Simulation summary

Q: What does r2SCAN+rVV10 give for the reaction SiCl2(g) + Cl* → SiCl3* (insertion in a surface bond) at a surface Si atom on Cl-terminated Si(001)-(2×1) under +3.0% in-plane strain (2.51 nm² cell)?
A: The transition-state interatomic distance of the Si–Si bond made in the reaction is 2.80 Å, the transition-state interatomic distance of the Si–Cl bond made in the reaction is 2.51 Å, the TS bond length of the Si–Cl bond that is cleaved is 2.21 Å and the lower bound on ν_imag at the transition state is 84 cm^-1.